According to LDA on r²SCAN+rVV10 geometries, a free-standing ZrO2 slab (parent phase: monoclinic P21/c, orientation: (-101), cation layers: 8) (35 Å² surface cell, 1 × (one O swapped for 2 F) on each of the top and bottom faces) (remark: not checked against measurements) has a surface energy (mean of both faces, relative to the crystal and free HF and H2O at 0 K) of 0.37 J/m², an energy relative to the bulk monoclinic (P21/c) phase and free HF and H2O at 0 K of 101.5 meV per cation, an energy change from the bare film (per O replaced by 2 F, taking up HF and giving off H2O, negative if favorable) of -2.538 eV and a magnitude of the difference between its faces' vacuum levels of 0.00 eV.
According to r²SCAN+rVV10, a substrate-free Hf0.5Zr0.5O2 film with a thickness of 6 cation layers, cut parallel to the (010) plane of the polar Pca21 crystal (P ∥ c, alternating Hf/Zr planes, 1 H2O(ads)/27 Å² on each face) (remark: this method missed its lab check) has a surface energy (mean of both faces, relative to the crystal and free H2O at 0 K) of 0.97 J/m² and an energy change from the bare film (per H2O taken up, negative if favorable) of -2.040 eV.
According to PBEsol on r²SCAN+rVV10 geometries, a freestanding (101)-oriented tetragonal HfO2 (P42/nmc) thin film with a thickness of 5 cation layers (orientation referred to a 3.6 Å × 3.6 Å × 5.2 Å cell, in-plane strain ε_xx = ε_yy = -3%, uncovered faces) (remark: not checked against measurements) has a surface energy (mean of both faces, relative to the equally strained crystal) of 1.18 J/m², an energy relative to the bulk monoclinic (P21/c) phase without strain of 436.8 meV per cation, an energy of the equally strained crystal that it was cut from relative to the bulk monoclinic (P21/c) phase without strain of 127.2 meV per cation and a magnitude of the difference between its faces' vacuum levels of 0.00 eV.